First-principles data

formula	system	theory	remark	C_Q(¹⁷O) [MHz]	asymmetry parameter η of the electric field gradient tensor
non-crystalline InGaZnO4	O atom (bonded to 2 In, 1 Ga and 1 Zn at 1.84 to 2.41 Å), defect-free, quenched sample 3	r²SCAN	such values missed their lab check; a learned potential made the glass	-3.37	0.33
amorphous In-Ga-Zn oxide (In:Ga:Zn = 4:2:3)	O atom (neighbours Ga at 1.84 Å (which has 3 O), Zn at 1.90 Å (4 O), In at 2.08 Å (5 O); 2.02 Å from the defect) at an O vacancy holding one H (charge +1; as H on metal; the missing O was bonded to 2 In and 2 Ga; nearest metals Ga at 1.8 Å, Ga at 2.1 Å, In at 2.5 Å, In at 2.5 Å and Zn at 3.2 Å)	HSE06 on r²SCAN geometries	such values missed their lab check; a learned potential made the glass	5.67	0.25